Simulation summary

Formula; Symmetry; Case; Method; Remark; Result
monoclinic zirconia; No. 14; Ge(Zr), charge -2, atom: O with 1 Ge at 1.96 Å and 2 Zr at 2.03 to 2.13 Å, 2.0 Å from the defect; DFT-r2SCAN; -; "Bader charge of O (ground state) -1.31 e; change in the Bader charge of O (from the perfect crystal) -0.01 e"
bare monoclinic HfO2(-111); -; "surface O atom (bonded to 3 Hf, and to Mo of the adsorbate; 0.3 Å below the adsorbate-free surface's top heavy atom) beside intact adsorbed MoF6, coverage 0.76 per nm²"; r²SCAN on r²SCAN+rVV10 geometries; "at best metastable, as a reacted form is lower; less sure, as electrons probably drifted into a level that the hole pulls down"; Bader charge of O (with the core hole, counting its charge) -0.73 e
OCH3-terminated α-cristobalite SiO2(101) (4.9 OCH3/nm²); -; "surface O atom (bonded to 2 Si; 2.7 Å below the surface's top heavy atom; one of 16 alike)"; r²SCAN on r²SCAN+rVV10 geometries; -; "Bader charge of O (ground state) -1.62 e; Bader charge of O (with the core hole, counting its charge) -0.90 e; range of the initial-state O 1s shifts over the like atoms (highest less lowest) 0.08 eV"
ordered Hf0.5Zr0.5O2; No. 7; (V(O) + C(O)) complex, polar o-phase, Hf/Zr on alternating (001) planes, q = +2, at sites O (2 Hf at 2.04–2.14 Å, 1 Zr at 2.17 Å) and O (2 Zr at 2.03–2.16 Å, 1 Hf at 2.13 Å); DFT-r2SCAN; -; "Bader charge of O (one atom 4.1 Å from the defect's centre) -1.33 e; Bader charge of O (one atom 4.2 Å from the defect's centre) -1.33 e; Bader charge of O (one atom 5.3 Å from the defect's centre) -1.33 e; Bader charge of O (one atom 5.8 Å from the defect's centre) -1.32 e"
alpha-alumina; -; (Cl(O) + C(Al)) complex, charge state +2; DFT-r2SCAN; -; "Bader charge of O (mean over 2 atoms 1.2 Å from the defect's centre) -1.37 e; Bader charge of O (one atom 1.6 Å from the defect's centre) -1.37 e; Bader charge of O (one atom 2.5 Å from the defect's centre) -1.67 e; Bader charge of O (mean over 2 atoms 2.8 Å from the defect's centre) -1.67 e; Bader charge of Al (mean over 2 atoms 2.8 Å from the defect's centre) 2.50 e; Bader charge of O (mean over 2 atoms 3.1 Å from the defect's centre) -1.63 e"
osmium (Os); No. 194; oxygen diffusing interstitially, at the highest-energy saddle point for 3D diffusion, O coordinated by 4 Os; DFT-r2SCAN; -; "Bader charge of O -0.97 e; Bader volume of O 6.8 Å³"
hydroxylated (111)-oriented MgO slab with 13.1 bridged OH groups per nm²; -; "surface O atom (bonded to 3 Mg, and to Mg of the adsorbate; level with the adsorbate-free surface's top heavy atom) beside the adsorbed product of the step O-H* + MgCp2 → O-Mg(C5H5)* + CpH, surface coverage 1.09 nm⁻²"; r²SCAN on r²SCAN+rVV10 geometries; the product may have lower forms; "Bader charge of O (ground state) -1.62 e; Bader charge of O (with the core hole, counting its charge) -0.89 e"
IGZO (InGaZnO4); No. 10; O(i), Ga and Zn ordered in rows, charge 0, on the O site with 1 Ga at 1.94 Å and 3 In at 2.21 to 2.23 Å, atom: O with 2 Ga at 1.87 to 1.90 Å and 1 Zn at 1.97 Å, 4.7 Å from the defect; DFT-r2SCAN; -; "Bader charge of O (ground state) -1.31 e; change in the Bader charge of O (from the perfect crystal) -0.01 e"
Al1 Mo3; No. 223; O(i), another low-energy site, O with 1 Al and 2 Mo neighbors, 1.41 Å from the nearest ideal Al lattice position; DFT-r2SCAN; -; "Bader charge of O -1.41 e; Bader volume of O 8.7 Å³"
H-terminated Si(100)-(2×1) (one H per dimer atom); -; "O atom (in C5H9O2; bonded to H and C; donating an H bond to O) of reacted acetylacetone (enol) (turned into C5H9O2 (with H from the slab, on Si)), surface coverage 0.85 nm⁻²"; r²SCAN on r²SCAN+rVV10 geometries; other products may be lower; "Bader charge of O (ground state) -1.25 e; Bader charge of O (with the core hole, counting its charge) -0.74 e; adsorbate's gain of Bader electrons with the core hole (which overstates the charge transfer) 0.12"